crystal & symmetry & functional & ΔH_mix relative to IF3 (Cmc21) and ClF3 (Cmc21) [meV/atom] \\
\hline
monoclinic ClF6I & #8 & PET-MAD-S 1.6+D3(BJ) (machine-learned potential) & 7.524 \\